Calculated properties

Task: estimate the LDA result for the (010) surface of orthorhombic TaMo [Cmmm] (11.7 Å thick) (remark: doubtful: it includes the strain energy of another functional's geometry).
Answer: surface energy γ 2.93 J m-2

Task: estimate the LDA result for the (11-20) surface of trigonal CSi3 [P3m1] (6.7 Å thick) (remark: doubtful: it includes the strain energy of another functional's geometry).
Answer: surface energy γ 0.90 J m-2

Task: estimate the AM05 result for the (001) surface of ZrSi2 [Cmcm] (9.2 Å film) (remark: doubtful: it includes the strain energy of another functional's geometry).
Answer: surface energy γ 1.78 J m-2

Q: What does optB88-vdW give for the (100) surface of orthorhombic RuVO4 [Cmmm] (6.5 Å thick) (remark: doubtful: it includes the strain energy of another functional's geometry)?
A: The surface energy γ is 1.30 J m-2.